Calculated properties

When the reaction Ta-O-H* + InMe3 → Ta-O-InMe2* + CH4 (next cycle's ligand exchange; following O-H* + TaCl5 → O-TaCl4* + HCl and then O-TaCl4* + H2O → O-TaCl3(OH)* + HCl and then O-TaCl3(OH)* + H2O → O-TaCl2(OH)2* + HCl and then O-TaCl2(OH)2* + H2O → O-TaCl(OH)3* + HCl and then O-TaCl(OH)3* + H2O → O-Ta(OH)4* + HCl; the grafted Ta is bonded to one O and one OH of the surface) on α-cristobalite SiO₂(101) at a hydroxyl coverage of 4.9 nm⁻² (one OH per silanol Si) (1.63 nm² supercell) is calculated with rev-vdW-DF2//r2SCAN+rVV10 (remark: not checked against measurements), the adsorption energy prior to reaction (negative values indicate binding) is -0.88 eV, the E(separated products) − E(separated reactants) is -1.97 eV, the ΔE (separated reactants → adsorbed products, before desorption) is -2.06 eV and the energy of desorption of the volatile reaction product is 0.09 eV. We ran RPBE//r2SCAN+rVV10 on the reaction SiCl4(g) → SiCl3* + Cl* (dissociative adsorption; SiCl3 goes to the Ge rest atom and Cl to the Ge adatom) at an adatom and the nearest rest atom (bare Ge and bare Ge) on clean Ge(111)-2x2, adatom model (1.66 nm² surface cell) (remark: not checked against measurements) and found that its adsorption energy prior to reaction, negative for binding is 0.25 eV and its reaction energy relative to the separated reactants is -0.30 eV.